EuGe₄Ru₄Sr in No. 123
functional: r2SCAN
site magnetic moment (max.): 6.74 μB
saturation magnetic polarisation Js: 0.00 T
absolute spin polarisation at the Fermi level: 0.0 %
energy gain of the FM state over the most stable alternative spin configuration: 0.0 meV per magnetic atom